Computed values

orthorhombic NiGe (#62), dilute Bi impurity by DFT (r2SCAN) -> enthalpy of solution of Bi substituting for Ge 1.38 eV, E_sol(Bi_Ge) at the solubility limit 1.38 eV, ΔV per Bi-for-Ge substitution 11.7 Å³, binding energy E_bind of the Bi–vacancy pair (Bi on the Ge sublattice) 0.75 eV